1. In2O3 (Ia-3) doped with gallium to 4.8×10²⁰ cm⁻³ (1.56% of the indium sites), periodic neutral impurity centers of point group -3, first coordination shell of 6 O, pristine r2SCAN lattice vectors, non-SOC calculation: TASK on r²SCAN geometries (remark: not checked against measurements; another form is close in energy, and other methods may prefer it) VBM shift upon doping, with host-core alignment 0.008 eV, Bloch spectral weight of the VB edge 99 %, atom-projected weight of Ga at the valence band edge E_V 0.1 %, conduction-band shift ΔE_c relative to the undoped crystal, aligned at the host cores -0.006 eV, Bloch character retained by the conduction band edge 100 %, Ga contribution to the conduction band minimum 0.9 %
2. crystalline silicon (Fd-3m) with 9.2×10²⁰ cm⁻³ of carbon impurities occupying 1.85% of the lattice sites, neutral dopants arranged periodically, fixed undoped r2SCAN cell, without spin-orbit interaction: HSE06 on r²SCAN geometries (remark: not checked against measurements) VBM shift upon doping, with host-core alignment 0.007 eV, Bloch spectral weight of the VB edge 97 %, atom-projected weight of C at the valence band edge E_V 1.3 %, conduction-band shift ΔE_c relative to the undoped crystal, aligned at the host cores -0.003 eV, Bloch character retained by the conduction band edge 94 %, C contribution to the conduction band minimum 2.3 %
3. bulk ZnO (P63mc) in which yttrium occupies 6.25% of the zinc positions (impurity density 2.6×10²¹ cm⁻³), neutral dopants arranged periodically, fixed undoped r2SCAN cell, without spin-orbit interaction: TASK on r²SCAN geometries (remark: not checked against measurements) VBM shift upon doping, with host-core alignment 0.017 eV, Bloch spectral weight of the VB edge 76 %, atom-projected weight of Y at the valence band edge E_V 0.1 %, conduction-band shift ΔE_c relative to the undoped crystal, aligned at the host cores -0.067 eV, Bloch character retained by the conduction band edge 92 %, Y contribution to the conduction band minimum 3.5 %
4. InP (space group F-43m) doped with 7.3×10²⁰ cm⁻³ Te occupying 3.7% of the P sublattice, periodically arranged neutral impurities, cell dimensions from r2SCAN+rVV10 for the undoped crystal, no spin-orbit interaction: TASK on r²SCAN geometries (remark: not checked against measurements) VBM shift upon doping, with host-core alignment -0.048 eV, Bloch spectral weight of the VB edge 99 %, atom-projected weight of Te at the valence band edge E_V 3.1 %, conduction-band shift ΔE_c relative to the undoped crystal, aligned at the host cores -0.051 eV, Bloch character retained by the conduction band edge 97 %, Te contribution to the conduction band minimum 0.8 %
5. heavily nitrogen-doped 3C-SiC (F-43m) with 0.926% silicon-site substitution (4.5×10²⁰ cm⁻³), neutral dopants in a periodic supercell, lattice constants fixed at the undoped r2SCAN values, 3m site symmetry, without SOC: r2SCAN (remark: not checked against measurements) VBM shift upon doping, with host-core alignment 0.000 eV, Bloch spectral weight of the VB edge 86 %, atom-projected weight of N at the valence band edge E_V 0.8 %, energy of the minority-spin valence band edge relative to the majority-spin edge -0.064 eV, conduction-band shift ΔE_c relative to the undoped crystal, aligned at the host cores 0.037 eV, Bloch character retained by the conduction band edge 96 %
6. heavily aluminum-doped 3C-SiC (F-43m) with 1.56% carbon-site substitution (7.6×10²⁰ cm⁻³), neutral dopants arranged periodically, fixed undoped r2SCAN cell, without spin-orbit interaction: TASK on r²SCAN geometries (remark: not checked against measurements) VBM shift upon doping, with host-core alignment -0.116 eV, Bloch spectral weight of the VB edge 85 %, atom-projected weight of Al at the valence band edge E_V 0.5 %, energy of the minority-spin valence band edge relative to the majority-spin edge 0.013 eV, conduction-band shift ΔE_c relative to the undoped crystal, aligned at the host cores 0.007 eV, Bloch character retained by the conduction band edge 97 %
7. InP (space group F-43m) doped with S to 1.2×10²¹ cm⁻³ (6.25% substitution of P), periodically arranged neutral impurities, cell dimensions from r2SCAN+rVV10 for the undoped crystal, no spin-orbit interaction: TASK on r²SCAN geometries (remark: not checked against measurements) VBM shift upon doping, with host-core alignment -0.127 eV, Bloch spectral weight of the VB edge 96 %, atom-projected weight of S at the valence band edge E_V 2.3 %, conduction-band shift ΔE_c relative to the undoped crystal, aligned at the host cores -0.224 eV, Bloch character retained by the conduction band edge 96 %, S contribution to the conduction band minimum 3.9 %
8. SnO2 (P42/mnm) with F on 2.08% of the O sites (1.1×10²¹ cm⁻³), periodic array of neutral dopants, at the undoped r2SCAN lattice, no spin-orbit coupling: r2SCAN (remark: not checked against measurements) VBM shift upon doping, with host-core alignment -0.046 eV, Bloch spectral weight of the VB edge 97 %, atom-projected weight of F at the valence band edge E_V 0.1 %, conduction-band shift ΔE_c relative to the undoped crystal, aligned at the host cores -0.103 eV, Bloch character retained by the conduction band edge 99 %, F contribution to the conduction band minimum 0.4 %
9. heavily aluminum-doped 3C-SiC (F-43m) with 1.56% silicon-site substitution (7.6×10²⁰ cm⁻³), neutral dopants arranged periodically, fixed undoped r2SCAN cell, without spin-orbit interaction: HSE06 on r²SCAN geometries (remark: not checked against measurements) VBM shift upon doping, with host-core alignment 0.100 eV, Bloch spectral weight of the VB edge 90 %, atom-projected weight of Al at the valence band edge E_V 1.9 %, conduction-band shift ΔE_c relative to the undoped crystal, aligned at the host cores 0.040 eV, Bloch character retained by the conduction band edge 100 %, Al contribution to the conduction band minimum 0.7 %
10. SiGe (F-43m) with B on 0.926% of the Si sites (2.2×10²⁰ cm⁻³), ordered alloy, periodic array of neutral dopants, at the undoped r2SCAN lattice, no spin-orbit coupling: TASK on r²SCAN geometries (remark: not checked against measurements) VBM shift upon doping, with host-core alignment 0.031 eV, Bloch spectral weight of the VB edge 100 %, atom-projected weight of B at the valence band edge E_V 0.6 %, conduction-band shift ΔE_c relative to the undoped crystal, aligned at the host cores 0.020 eV, Bloch character retained by the conduction band edge 100 %, B contribution to the conduction band minimum 0.2 %
11. SiGe (space group F-43m) doped with 2.2×10²⁰ cm⁻³ Sn occupying 0.926% of the Ge sublattice, ordered alloy, periodic dopants in charge state q = 0, undoped lattice parameters from r2SCAN, w/o SOC: r2SCAN (remark: not checked against measurements) VBM shift upon doping, with host-core alignment 0.007 eV, Bloch spectral weight of the VB edge 100 %, atom-projected weight of Sn at the valence band edge E_V 0.9 %, conduction-band shift ΔE_c relative to the undoped crystal, aligned at the host cores 0.001 eV, Bloch character retained by the conduction band edge 100 %, Sn contribution to the conduction band minimum 0.6 %
12. rhombohedral (R3m) InGaZnO4 in which 6.25% of the In is replaced by Si ([Si] = 7.7×10²⁰ cm⁻³), crystal with separate Ga and Zn layers, neutral dopants in a periodic supercell, undoped r2SCAN lattice parameters, without SOC: LAK on r²SCAN geometries (remark: not checked against measurements) VBM shift upon doping, with host-core alignment 0.009 eV, Bloch spectral weight of the VB edge 97 %, atom-projected weight of Si at the valence band edge E_V 0.0 %, conduction-band shift ΔE_c relative to the undoped crystal, aligned at the host cores -0.069 eV, Bloch character retained by the conduction band edge 99 %, Si contribution to the conduction band minimum 1.0 %
13. Lu-doped β-Ga2O3 (C2/m, 8.33% of Ga sites substituted, 3.2×10²¹ cm⁻³), neutral dopant in a periodic supercell, site coordinated by 6 O, undoped r2SCAN lattice parameters, without SOC: TASK on r²SCAN geometries (remark: not checked against measurements) VBM shift upon doping, with host-core alignment -0.059 eV, Bloch spectral weight of the VB edge 93 %, atom-projected weight of Lu at the valence band edge E_V 0.4 %, conduction-band shift ΔE_c relative to the undoped crystal, aligned at the host cores 0.245 eV, Bloch character retained by the conduction band edge 93 %, Lu contribution to the conduction band minimum 1.9 %
14. Mo-doped β-Ga2O3 (C2/m, 8.33% of Ga sites substituted, 3.2×10²¹ cm⁻³), neutral dopant in a periodic supercell, site coordinated by 6 O, undoped r2SCAN lattice parameters, without SOC: HSE06 on r²SCAN geometries (remark: not checked against measurements) VBM shift upon doping, with host-core alignment -0.073 eV, Bloch spectral weight of the VB edge 96 %, atom-projected weight of Mo at the valence band edge E_V 0.3 %, energy of the minority-spin valence band edge relative to the majority-spin edge 0.057 eV, conduction-band shift ΔE_c relative to the undoped crystal, aligned at the host cores 0.246 eV, Bloch character retained by the conduction band edge 93 %
15. C2/m β-Ga2O3 with 2.5% Nb substitution on the Ga sublattice (9.5×10²⁰ dopants/cm³), r2SCAN cell dimensions of the dopant-free crystal, periodic neutral dopants on 6-coordinate sites with O ligands, local point group m, spin-orbit effects excluded: LAK on r²SCAN geometries (remark: not checked against measurements; dopant states pin the Fermi level, so the carrier count is an estimate) VBM shift upon doping, with host-core alignment -0.038 eV, Bloch spectral weight of the VB edge 98 %, atom-projected weight of Nb at the valence band edge E_V 0.0 %, energy of the minority-spin valence band edge relative to the majority-spin edge 0.001 eV, conduction-band shift ΔE_c relative to the undoped crystal, aligned at the host cores 0.065 eV, Bloch character retained by the conduction band edge 93 %
16. tetragonal SnO2 (P42/mnm) with 6.25% of the Sn atoms replaced by Hf (1.7×10²¹ cm⁻³), neutral dopants arranged periodically, fixed undoped r2SCAN cell, without spin-orbit interaction: TASK on r²SCAN geometries (remark: not checked against measurements) VBM shift upon doping, with host-core alignment -0.001 eV, Bloch spectral weight of the VB edge 100 %, atom-projected weight of Hf at the valence band edge E_V 0.0 %, conduction-band shift ΔE_c relative to the undoped crystal, aligned at the host cores 0.242 eV, Bloch character retained by the conduction band edge 94 %, Hf contribution to the conduction band minimum 1.2 %